We ran rev-vdW-DF2 on D019 Ti₃Sn (space group P6₃/mmc, hexagonal) (remark: doubtful: it includes the strain energy of another functional's geometry) and found that its formation energy is -0.32 eV atom⁻¹.
When tetragonal Ti₃VRh₄ (space group I4/mmm, tetragonal) is calculated with r²SCAN (remark: doubtful: the cell and its end members may not have kept one structure), the ΔE_mix vs. P4/mmm TiRh and P4/mmm VRh is -5.044 meV atom⁻¹.